Calculated properties

crystal & symmetry & case & theory & remark & result \\
\hline
hcp Ni & - & - & DFT (PBE) & doubtful & average Fermi velocity 1.918 10⁵ m/s \\
half-Heusler NbCoSb & F4̄3m & (001)-plane biaxial strain: +0.8% & DFT (r2SCAN) & - & average Fermi velocity 2.184 10⁵ m/s; E(ε) − E(0) 2.026 meV atom⁻¹; average in-plane normal stress (+ tensile, − compressive) 2.404 GPa \\
AgSbTe₂ & R3̄m & - & r²SCAN+rVV10 & doubtful & average Fermi velocity 6.057 10⁵ m/s \\
B2 AuMg & - & - & DFT (PBEsol) & doubtful & average Fermi velocity 13.45 10⁵ m/s \\